DFT results

When Fe_3 on clean NiAl(110) (lowest heaped or upright form) is calculated with r2SCAN+rVV10 (remark: the heaped form may be barely stable, or a saddle), the minimum Fe-Fe interatomic distance in the cluster is 2.29 Å, the shortest interatomic distance to Ni in the surface is 2.33 Å, the Bader charge transfer from the cluster to the support (positive when the cluster loses electrons) is -0.17 e, the net spin magnetisation of the cluster by Hirshfeld partitioning is 9.5 μ_B and the energy to detach the cluster from the support with its shape held frozen (positive if bound) is 5.13 eV.

When Fe_3 on the Ru(0001) surface with θ_H = 1 ML in fcc hollows (lowest form found, including any reaction with the surface) is calculated with r2SCAN+rVV10 (remark: it reacts with the surface, and a lower structure may well be missing), the minimum Fe-Fe interatomic distance in the cluster is 2.31 Å, the shortest interatomic distance to H in the surface is 1.69 Å, the Bader charge transfer from the cluster to the support (positive when the cluster loses electrons) is 1.86 e, the net spin magnetisation of the cluster by Hirshfeld partitioning is 9.1 μ_B and the energy to detach the cluster from the support with its shape held frozen (positive if bound) is 7.96 eV.

We ran r2SCAN+rVV10 on Fe_5 on clean TiC(100) (lowest flat-lying form) (remark: its magnetic state differs between methods) and found that its minimum Fe-Fe interatomic distance in the cluster is 2.30 Å, its shortest interatomic distance to C in the surface is 1.87 Å, its Bader charge transfer from the cluster to the support (positive when the cluster loses electrons) is 0.91 e, its net spin magnetisation of the cluster by Hirshfeld partitioning is 15.5 μ_B and its energy to detach the cluster from the support with its shape held frozen (positive if bound) is 10.77 eV.